Simulation summary

| Formula | Symmetry | System | Theory | Remark | Result |
|---|---|---|---|---|---|
| CaMg<sub>2</sub>Sb<sub>2</sub> | #164 | -1.2% (10-10) biaxial strain | PBEsol | - | strain-induced change in total energy 2.095 meV per atom; average in-plane normal stress (+ tensile, − compressive) -1.024 GPa |
| Ge<sub>5</sub>SiN<sub>8</sub> | #82 | -1.5% (100) biaxial strain | PET-OMAD-S+D3(BJ) (machine-learned potential) | - | strain-induced change in total energy 3.581 meV per atom; average in-plane normal stress (+ tensile, − compressive) -3.453 GPa |
| BaSrF<sub>4</sub> | #31 | +3.6% shear, axes [010] and [100] | PBE | - | strain-induced change in total energy 1.773 meV per atom; shearing stress 0.921 GPa |
| CdZnSeTe | #160 | -1.2% (10-10) biaxial strain | Stillinger-Weber (force field) | - | strain-induced change in total energy 2.406 meV per atom; average in-plane normal stress (+ tensile, − compressive) -1.169 GPa |
| B1 lithium chloride | - | -2% (110) biaxial strain | PET-OMAD-S (machine-learned potential) | - | strain-induced change in total energy 3.242 meV per atom; average in-plane normal stress (+ tensile, − compressive) -1.664 GPa |
| rock-salt PbSe | Fm-3m | -1% uniaxial strain along [111] | WC | - | strain-induced change in total energy 0.416 meV per atom; uniaxial stress (tension positive) -0.396 GPa |
| TiWSi4 | Amm2 | -1.2% uniaxial strain along [001] | MACE-MPA-0 (machine-learned potential) | doubtful: it relaxed to a cell whose proportions differ from the given one's by over 8% | strain-induced change in total energy 0.745 meV per atom; uniaxial stress (tension positive) -1.428 GPa |
| Li<sub>2</sub>MnTa<sub>3</sub>O<sub>8</sub> | #160 | +1% uniaxial deformation along [0001] | SevenNet-l3i5 (machine-learned potential) | - | strain-induced change in total energy 0.326 meV per atom; uniaxial stress (tension positive) 0.884 GPa |
| WSSe | #160 | +1.5% biaxial strain parallel to (0001), zero out-of-plane strain | PBE+D3(BJ) | - | strain-induced change in total energy 6.681 meV per atom; average in-plane normal stress (+ tensile, − compressive) 3.858 GPa |
| ZrRuN<sub>2</sub> | #166 | +3.6% shear, axes [0001] and [1-100] | WC | - | strain-induced change in total energy 9.006 meV per atom; shearing stress 7.721 GPa |
| tetragonal lead titanate | #99 | -2.4% (110) biaxial strain | HSE06 | doubtful: it includes the strain energy of another functional's geometry | strain-induced change in total energy 1.885 meV per atom |
| CdZnTe2 | R3m | -0.75% biaxial strain in the (0001) plane | PBEsol | - | strain-induced change in total energy 0.830 meV per atom; average in-plane normal stress (+ tensile, − compressive) -0.560 GPa |
| SiO2 | Fd-3m | +1% biaxial strain in the (111) plane | non-SCC DFTB (tight binding) | - | strain-induced change in total energy 2.972 meV per atom; average in-plane normal stress (+ tensile, − compressive) 2.920 GPa |
| hcp ruthenium | #194 | +1.5% (10-10) biaxial strain | PET-OMAD-S (machine-learned potential) | - | strain-induced change in total energy 11.98 meV per atom; average in-plane normal stress (+ tensile, − compressive) 9.436 GPa |
| InGa<sub>3</sub>N<sub>4</sub> | #8 | -3% (100) biaxial strain | LDA | - | strain-induced change in total energy 28.19 meV per atom; average in-plane normal stress (+ tensile, − compressive) -12.61 GPa |
| Cd2InGaO5 | P63/mmc | +1.6% biaxial strain in the (10-10) plane | MACE-MPA-0 (machine-learned potential) | - | strain-induced change in total energy 3.807 meV per atom; average in-plane normal stress (+ tensile, − compressive) 2.694 GPa |
| CuCo<sub>2</sub>AlO<sub>4</sub> | #12 | -1% (001) biaxial strain | PET-OMat-S (machine-learned potential) | - | strain-induced change in total energy 2.309 meV per atom; average in-plane normal stress (+ tensile, − compressive) -3.615 GPa |
| Ru5Rh | P-3m1 | +2.4% biaxial strain in the (0001) plane | PET-OMat-S (machine-learned potential) | - | strain-induced change in total energy 26.20 meV per atom; average in-plane normal stress (+ tensile, − compressive) 11.75 GPa |
| ZrSi<sub>3</sub>O<sub>8</sub> | #42 | +3% biaxial strain parallel to (100), zero out-of-plane strain | r2SCAN | - | strain-induced change in total energy 24.68 meV per atom; average in-plane normal stress (+ tensile, − compressive) 6.471 GPa |
| MoSSe | #187 | -1.6% uniaxial deformation along [1-100] | CHGNet 0.3.0+D3(BJ) (machine-learned potential) | - | strain-induced change in total energy 1.796 meV per atom; uniaxial stress (tension positive) -1.952 GPa |
| In<sub>2</sub>CS | #156 | +1% (0001) biaxial strain | MACE-MPA-0 (machine-learned potential) | - | strain-induced change in total energy 1.440 meV per atom; average in-plane normal stress (+ tensile, − compressive) 1.076 GPa |
| hexagonal-diamond germanium | - | -0.75% uniaxial deformation along [11-20] | PBEsol | - | strain-induced change in total energy 0.560 meV per atom; uniaxial stress (tension positive) -0.982 GPa |
| Ge<sub>4</sub>S<sub>2</sub>SeTe | #6 | +1% uniaxial deformation along [100] | rev-vdW-DF2 | - | strain-induced change in total energy 0.186 meV per atom; uniaxial stress (tension positive) 0.212 GPa |
| Sr<sub>2</sub>PtO<sub>2</sub>S<sub>2</sub> | #44 | -1% uniaxial deformation along [001] | PBE | - | strain-induced change in total energy 1.031 meV per atom; uniaxial stress (tension positive) -1.586 GPa |
| Cu2InGaO4 | P-3m1 | -2% biaxial strain in the (10-10) plane | PBE | - | strain-induced change in total energy 9.479 meV per atom; average in-plane normal stress (+ tensile, − compressive) -5.832 GPa |
| Sn<sub>2</sub>SSe | #25 | -1.5% strain along the [010] axis, no transverse cell relaxation | r2SCAN+rVV10 | - | strain-induced change in total energy 2.800 meV per atom; uniaxial stress (tension positive) -2.329 GPa |
| In<sub>3</sub>Sn<sub>2</sub> | #69 | +0.8% (001) biaxial strain | LDA | doubtful | strain-induced change in total energy 0.438 meV per atom |
| Sr<sub>2</sub>AlNbO<sub>6</sub> (strontium aluminum niobate) | #123 | +0.75% uniaxial deformation along [100] | r2SCAN | - | strain-induced change in total energy 0.584 meV per atom; uniaxial stress (tension positive) 2.264 GPa |
| LaSi<sub>2</sub>NbO<sub>8</sub> | #119 | +0.75% (001) biaxial strain | PET-OMat-S (machine-learned potential) | - | strain-induced change in total energy 1.156 meV per atom; average in-plane normal stress (+ tensile, − compressive) 1.992 GPa |
| Hf<sub>3</sub>Ti<sub>2</sub>N<sub>5</sub> | #12 | -1.5% (100) biaxial strain | PET-OMAD-S (machine-learned potential) | - | strain-induced change in total energy 7.310 meV per atom; average in-plane normal stress (+ tensile, − compressive) -7.267 GPa |
| Fe<sub>3</sub>CoNi<sub>8</sub> | #10 | +0.75% uniaxial deformation along [001] | EAM (force field) | - | strain-induced change in total energy 0.264 meV per atom; uniaxial stress (tension positive) 0.995 GPa |
| PtNiSi<sub>2</sub> | #6 | +4.5% shear, axes [100] and [010] | PET-OMat-S (machine-learned potential) | - | strain-induced change in total energy 6.594 meV per atom; shearing stress 3.623 GPa |